1. zinc telluride (ZnTe) (P6₄22), (101̄2) surface plane: r2SCAN+rVV10 E_surf 0.39 J m-2; vs lab value: ZnTe (F-43m): surface energy = 0.56 J/m² ((110) face, fracture energy, fracture experiments)
2. V₂Sb (001) (Pmmn): r²SCAN E_surf 0.80 J m-2